DFT results

- Mo(110) surface with a 1/2 ML (2×1) oxygen overlayer in threefold sites, C atom (in C13H17HfO; bonded to 3 H and C; 4.8 Å above the adsorbate-free surface's top heavy atom) of reacted Hf(MeCp)2Me(OMe) (split into C13H17HfO (on Mo and O) and CH3 (on Mo)), θ = 0.55 nm⁻²: RPBE ΔSCF on r2SCAN+rVV10 geometries (remark: not checked against measurements; other products may be lower; the hole is probably overscreened in this small cell; a charge-transfer final state, so the main line may lie higher) core-level C 1s binding-energy shift (relative to C bonded to 3 H and C in gaseous Hf(MeCp)2Me(OMe), after adding the adsorbate-free surface's work function) 0.46 eV
- Ru(0001) surface with a monolayer of hydrogen adsorbed at fcc hollow sites, C atom (bonded to 3 H and Al; one of 2 alike) of intact adsorbed AlHMe2, θ = 0.99 nm⁻²: RPBE ΔSCF on r2SCAN+rVV10 geometries (remark: not checked against measurements; a bond of the surface opens) core-level C 1s binding-energy shift (relative to C bonded to 3 H and Al in gaseous AlHMe2, after adding the adsorbate-free surface's work function) -1.91 eV
- hydroxylated monoclinic ZrO<sub>2</sub>(-111) surface (4.5 bridging OH/nm²), C atom (bonded to H and 2 C; one of 4 alike) of intact adsorbed HfCp2Cl2, θ = 0.75 nm⁻²: PBEsol ΔSCF on r2SCAN+rVV10 geometries (remark: not checked against measurements; partly dissociated, with a bond stretched by over 18%; at best metastable, as a reacted form is lower; a bond of the surface opens) core-level C 1s binding-energy shift (relative to C bonded to H, 2 C and Hf in gaseous HfCp2Cl2) -2.32 eV
- hydroxylated β-Ga2O3(010), with 5.8 terminal OH and 5.8 bridging OH per nm², C atom (in C9H17N2Zr; bonded to H, 2 C and Zr; one of 5 alike) of the adsorbed product of the step O-H* + ZrCp(NMe2)3 → O-Zr(C5H5)(NMe2)2* + HNMe2, coverage 0.73 per nm²: HSE06 ΔSCF on r2SCAN+rVV10 geometries (remark: not checked against measurements; the product may have lower forms) C 1s core-level shift (CLS) vs. C bonded to H, 2 C and Zr in gas-phase ZrCp(NMe2)3 -0.27 eV
- (101) surface of α-cristobalite SiO<sub>2</sub> with a single-silanol density of 4.9 nm⁻², C atom (bonded to H, 2 C and Al; one of 3 alike) of intact adsorbed Al(iPr)3, θ = 0.61 nm⁻²: PBEsol ΔSCF on r2SCAN+rVV10 geometries (remark: not checked against measurements) core-level C 1s binding-energy shift (relative to C bonded to H, 2 C and Al in gaseous Al(iPr)3) -0.85 eV
- amorphous Ta<sub>2</sub>O<sub>5</sub> bearing 4.7 OH groups per square nanometer, C atom (in C3H7AlO; bonded to 3 H and C; 0.7 Å above the adsorbate-free surface's top heavy atom) of the adsorbed product of the step O-H* + O-AlMe(OiPr)* → (O)2Al(OiPr)* + CH4 (earlier: AlMe2(OiPr) monomer binds at O-H and loses Me as CH4), θ = 0.79 nm⁻²: r2SCAN ΔSCF on r2SCAN+rVV10 geometries (remark: not checked against measurements; one small patch, and a learned potential made the glass; the surface is metastable, as it has a lower form; the product may have lower forms) C 1s XPS chemical shift vs. C bonded to 3 H and one C in gaseous Me2Al(OiPr) -1.05 eV, initial-state part of the C 1s shift (relative to C bonded to 3 H and C in gaseous AlMe2(OiPr)) -0.13 eV, final-state (screening) contribution to the C 1s core-level binding-energy shift relative to C bonded to 3 H and C in gaseous AlMe2(OiPr) -0.92 eV
- bare Si0.5Ge0.5(100), with buckled dimers (p(2×2)), C atom (in C8H13Pt; bonded to H, 2 C and Pt) of reacted Pt(MeCp)Me3 (split into C8H13Pt (on Ge and Si) and CH3 (on Si)), coverage 0.82 per nm²: PBEsol ΔSCF on r2SCAN+rVV10 geometries (remark: not checked against measurements; one random arrangement of the alloy; other products may be lower; less sure, as electrons probably drifted into a level that the hole pulls down) core-level C 1s binding-energy shift (relative to C bonded to H, 2 C and Pt in gaseous Pt(MeCp)Me3, C-C 1.43 Å, C-Pt 2.33 Å) -0.82 eV
- cubic boron nitride, C<sub>N</sub>-C<sub>B</sub> pair, charge 0, atom: C with 1 C at 1.50 Å and 3 N at 1.53 Å, part of the defect: HSE06 ΔSCF on r2SCAN geometries (remark: such values missed their lab check) C 1s core-level binding energy shift relative to substitutional C on the N site in charge state -1 7.84 eV
- Si(100)-(2×1), with one H on each dimer atom, C atom (in C4H12N2Sb; bonded to 3 H and N; one of 4 alike) of the adsorbed product of the step Si-H* + Sb(NMe2)3 → Si-Sb(NMe2)2* + HNMe2, coverage 0.85 per nm²: PBEsol ΔSCF on r2SCAN+rVV10 geometries (remark: not checked against measurements; the product may have lower forms; less sure, as electrons probably drifted into a level that the hole pulls down) core-level C 1s binding-energy shift (relative to C bonded to 3 H and N in gaseous Sb(NMe2)3) -0.93 eV
- bare Cu(111) surface, C atom (bonded to H, 2 C and Ru; one of 2 alike) of intact adsorbed tricarbonyl(1,3-cyclohexadiene)ruthenium, θ = 1.14 nm⁻²: r2SCAN ΔSCF on r2SCAN+rVV10 geometries (remark: not checked against measurements; partly dissociated, with a bond stretched by over 18%; at best metastable, as a reacted form is lower) core-level C 1s binding-energy shift (relative to C bonded to H, 2 C and Ru in gaseous Ru(chd)(CO)3, a mean over 2 such atoms, after adding the adsorbate-free surface's work function) -1.45 eV, initial-state part of the C 1s shift (relative to C bonded to H, 2 C and Ru in gaseous Ru(chd)(CO)3, a mean over 2 such atoms, after adding the adsorbate-free surface's work function) 0.71 eV, final-state (screening) part of the C 1s shift (relative to C bonded to H, 2 C and Ru in gaseous Ru(chd)(CO)3, a mean over 2 such atoms, after adding the adsorbate-free surface's work function) -2.16 eV
- monoclinic HfO<sub>2</sub>(-111) fluorinated to 18.3 F atoms/nm², C atom (bonded to 3 H and N; 1.7 Å above the adsorbate-free surface's top heavy atom) of intact adsorbed HfCp(NMe2)3, θ = 0.76 nm⁻²: HSE06 ΔSCF on r2SCAN+rVV10 geometries (remark: not checked against measurements; the surface is metastable, as it has a lower form; a bond of the surface opens) C 1s BE shift with respect to C attached to 3 H and one N in the free CpHf(NMe2)3 molecule 0.74 eV
- a-Al<sub>2</sub>O<sub>3</sub> (7.2 F/nm²), C atom (bonded to H, 2 C and Co; one of 5 alike) of intact adsorbed CoCp(CO)2, θ = 0.90 nm⁻²: PBEsol ΔSCF on r2SCAN+rVV10 geometries (remark: not checked against measurements; one small patch, and a learned potential made the glass; the surface is metastable, as it has a lower form; a bond of the surface opens) core-level C 1s binding-energy shift (relative to C bonded to H, 2 C and Co in gaseous CoCp(CO)2) 0.16 eV
- NiAl(110) (clean surface), C atom (in a molecule with no bond to the surface; bonded to 3 H and C) of intact adsorbed Pt(MeCp)Me3, θ = 1.08 nm⁻²: PBEsol ΔSCF on r2SCAN+rVV10 geometries (remark: not checked against measurements) core-level C 1s binding-energy shift (relative to C bonded to 3 H and C in gaseous Pt(MeCp)Me3, after adding the adsorbate-free surface's work function) -1.17 eV
- Al<sub>2</sub>O<sub>3</sub> on (0001) 4H-SiC, C atom (bonded to 1 H at 1.11 Å and 3 Si at 1.93 to 1.94 Å; bonded to the added H; 3.9 Å into the 4H-SiC from the interface at the Si face (0001) of 4H-SiC) at interstitial H (charge +1; 4.6 Å into the 4H-SiC from the interface at the Si face (0001) of 4H-SiC) in a stack: PBEsol ΔSCF on HSE06 geometries (remark: atoms' shifts narrowly missed their lab check; one small model of the interface) C 1s core-level shift (CLS) referenced to the average binding energy inside the 4H-SiC with the defect absent 1.41 eV, C 1s initial-state shift with respect to the average binding energy in the interior of the 4H-SiC without the defect 1.39 eV, final-state contribution to the C 1s core-level shift relative to the mean line inside defect-free 4H-SiC 0.02 eV
- GaN(10-10) (clean surface), C atom (in C4H10AlO; bonded to 3 H and C; one of 2 alike) of reacted AlMe2(OiPr) (split into C4H10AlO (on Ga and N) and CH3 (on Ga)), θ = 1.01 nm⁻²: PBEsol ΔSCF on r2SCAN+rVV10 geometries (remark: not checked against measurements; other products may be lower) C 1s XPS chemical shift vs. C bonded to 3 H and one C in gaseous Me2Al(OiPr) -0.60 eV
- bare Pd(111) surface, C atom (in C6H14NSi; bonded to 3 H and C; one of 4 alike) of reacted SiH3(NiPr2) (split into C6H14NSi (on Pd) and 3 × H (on Pd)), θ = 0.95 nm⁻²: RPBE ΔSCF on r2SCAN+rVV10 geometries (remark: not checked against measurements; other products may be lower; the hole is probably overscreened in this small cell) work-function-corrected C 1s BE shift (adsorbate-free surface Φ added) relative to C bonded to 3 H and C in gas-phase SiH<sub>3</sub>(NiPr<sub>2</sub>) -0.60 eV